## Ba24Zr5ReO36(01-11) slab (P-3)
DFT (r2SCAN) results
remark: may be polar
surface energy: 0.83 J/m2

## Ga2Se3(11-26) slab (R-3m)
r²SCAN+D4 results
remark: perhaps lowered by a distortion
surface energy: 0.20 J/m2

## Ca3Pt2P3(010) slab (Cmcm)
DFT (r2SCAN) results
surface energy: 0.74 J/m2

## Sb2Se2S(0001) slab (R-3m)
r²SCAN+D4 results
surface energy: 0.13 J/m2

## Ag2PbHgTe3S (Cm), (010) surface
r²SCAN+rVV10 results
surface energy: 0.31 J/m2

## glaserite-type K3YV2O8(0001) slab
DFT (r2SCAN) results
remark: may be polar
surface energy: 0.78 J/m2

## Y2Sc3Pd4Si6(013) slab (Immm)
DFT (r2SCAN) results
surface energy: 1.50 J/m2

## MoNiB2(113) slab (Pnma), no spin
DFT (r2SCAN) results
surface energy: 2.70 J/m2

## FeB-type LaSi(110) slab
DFT (r2SCAN) results
surface energy: 0.92 J/m2

## Ti2CSb(10-12) slab (P6_3/mmc)
DFT (PBEsol) results
surface energy: 1.59 J/m2

## Sr3ZnTa2O9(10-10) slab (P-3m1)
DFT (r2SCAN) results
remark: may be polar
surface energy: 1.77 J/m2

## Sc3MgIn(100) slab (Cmcm)
DFT (r2SCAN) results
surface energy: 1.19 J/m2

## Sb3AsTe6(10-17) slab (R3m)
r²SCAN+rVV10 results
surface energy: 0.37 J/m2

## Li2ZrO3(021) slab (C2/m)
DFT (r2SCAN) results
surface energy: 0.87 J/m2

## CdAs2O6(2-1-12) slab (P-31m)
DFT (r2SCAN) results
surface energy: 1.01 J/m2

## Sc4Te4Se (C2/m), (201) surface
DFT (r2SCAN) results
surface energy: 0.41 J/m2

## Ag2HgSnTe3S(110) slab (Cm)
r²SCAN+rVV10 results
surface energy: 0.36 J/m2

## Zr4CuP (P4/mcc), (112) surface
DFT (r2SCAN) results
surface energy: 1.79 J/m2

## Sr3PbCl8(102) slab (I4/mmm)
DFT (r2SCAN) results
surface energy: 0.30 J/m2

## SbB3O6 (C2), (20-1) surface
DFT (r2SCAN) results
surface energy: 0.59 J/m2

## Ga3AsTeSe2(201) slab (Cm)
r²SCAN+rVV10 results
surface energy: 0.61 J/m2

## RbSrNb2O6(102) slab (P4/mmm)
r²SCAN+rVV10 results
surface energy: 1.39 J/m2

## Ba3W2O9(01-12) slab (R-3c)
DFT (r2SCAN) results
surface energy: 0.45 J/m2

## Zn16Si16Sb31As(40-1) slab (C2)
DFT (r2SCAN) results
remark: may be polar
surface energy: 0.70 J/m2